Computed values

Calculations on ZrSc₄O (No. 15) (+1.5% uniaxial strain along [100]) with r2SCAN meta-GGA yield a maximum first-shell Sc–neighbour separation r_max of 2.272 Å and a mean strain normal to the load axis of -0.376 %. Calculations on Sc₄P₃S (No. 65) (+1.6% biaxial strain in the (100) plane) with r2SCAN meta-GGA yield a maximum first-shell Sc–neighbour separation r_max of 2.717 Å and a (100) out-of-plane strain of -0.893 %. With DFT (PBEsol), we obtain for Sc6CoNi (Pmmm) (-1.2% uniaxial strain along [010]) a maximum first-shell Sc–neighbour separation r_max of 3.312 Å and a mean strain normal to the load axis of 0.456 %. With HSE06 hybrid DFT, we obtain for AuScBaTe₃ (No. 63) (-0.8% biaxial strain in the (001) plane) a maximum first-shell Sc–neighbour separation r_max of 3.030 Å and a (001) out-of-plane strain of 0.432 %.